Calculated properties

Task: estimate the DFT (LDA) result for YSb3Te6 (Cm) (on the lattice of BiSb3Te6) (remark: doubtful: the gap is so narrow that the bands may be inverted).
Answer: electron band mass 0.16 m₀

Q: What does DFT-PBE give for BaSrZr2O6 (Imm2, No. 44) (remark: doubtful: the cell may not be fully relaxed)?
A: The electron band mass is 0.53 m₀.

Q: What does PW91 give for RbKMg2F6 (Fm-3m, No. 225)?
A: The electron band mass is 0.49 m₀.

Task: estimate the DFT-PBE result for Zn3CdSnSiO8 (R3m, No. 160).
Answer: electron band mass 0.23 m₀

Task: estimate the DFT-PBEsol result for alpha-aluminum arsenate.
Answer: electron band mass 0.50 m₀

Q: What does WC give for a free-standing 2D crystal of palladium ditelluride (+2% in-plane biaxial strain) (remark: doubtful)?
A: The electron band mass is 0.54 m₀.

Q: What does DFT (LDA) give for InB7N8 (Cmm2)?
A: The electron band mass is 0.72 m₀.

Q: What does DFT-PBEsol give for TeSe2 (P43212, No. 96) (+2% biaxial strain in (110), no Poisson relaxation)?
A: The electron band mass is 0.27 m₀.

Q: What does DFT-PBEsol give for HfZr3O8 (Amm2, No. 38) (ε_biax = +1% in the (010) plane)?
A: The electron band mass is 0.82 m₀.

Task: estimate the DFT (LDA) result for MgZnSi2N4 (P21) (-4.5% uniaxial strain along [001]).
Answer: electron band mass 0.36 m₀

Q: What does DFT-PBE give for scandium aluminate (R32, No. 155) (remark: doubtful)?
A: The electron band mass is 1.94 m₀.

Task: estimate the DFT-PBE result for CdHgZn2S4 (Cm, No. 8) (-3.6% biaxial strain in (010), no Poisson relaxation).
Answer: electron band mass 0.13 m₀

Q: What does DFT-PBE give for RbLaHf2O6 (P4/mmm, No. 123)?
A: The electron band mass is 0.55 m₀.

Task: estimate the DFT (LDA) result for CsRbTeI6 (F-43m).
Answer: electron band mass 0.19 m₀

Task: estimate the DFT-PBE result for Mg2TiSiO6 (Cm) (remark: doubtful).
Answer: electron band mass 2.55 m₀

Task: estimate the DFT-PBEsol result for Al2S2Te (I41md, No. 109) (fixed Ga2S2Te cell).
Answer: electron band mass 0.41 m₀